I1 Mo1 S1 (space group F-43m) was studied in r2SCAN+rVV10, where its energy of formation equals -0.7 eV per atom.

Within DFT-PBEsol, Ru2 Sc1 Ta1 (space group Fm-3m) is found to have an energy of formation of -0.6 eV per atom.